r2SCAN run on Co at the coincidence interface of Cu(111) with bcc Ta(110), most stable site, one solute atom per 0.78 nm², matched at 14:10 surface cells, rotated by 10.2°, Ta strained by 3.1% and -2.7% (remark: an idealized interface, with no sites tried inside the Ta) finished: nearest Cu neighbour distance from the Co solute = 2.41 angstrom, nearest Ta neighbour distance from the Co solute = 2.56 angstrom, net atomic charge of the Co solute (Bader) = -0.14 e, Hirshfeld spin moment of the Co solute = 1.64 Bohr magnetons, Voronoi cell volume of the Co solute = 12.7 Å³
r2SCAN run on Co atom at the Cu/Ta2N coincidence interface with Cu(111) parallel to Ta-terminated trigonal Ta2N(0001), most stable site, one solute atom per 0.72 nm², matched at 13:9 surface cells, rotated by 13.9°, Ta2N strained by -1.2% and -1.2% (remark: an idealized interface, with no sites tried inside the Ta2N) finished: nearest Cu neighbour distance from the Co solute = 2.39 angstrom, nearest Ta neighbour distance from the Co solute = 2.59 angstrom, net atomic charge of the Co solute (Bader) = -0.12 e, Hirshfeld spin moment of the Co solute = 1.73 Bohr magnetons, Voronoi cell volume of the Co solute = 12.5 Å³